Q: What does r²SCAN give for an O monovacancy next to 2 La substituted for 2 Hf near the interface of amorphous In2O3 capped with amorphous HfO2 (5.4 Å into the amorphous HfO2 from interface 1) (remark: one site in one model; a nearby site is lower; a lower state of another sort isn't counted; a lower structure may be missing; not checked against measurements)?
A: The passivation reaction energy (negative if exothermic) exchanging atoms with double hcp La and hcp Hf (Fermi level at mid-gap of amorphous In2O3) is 1.96 eV.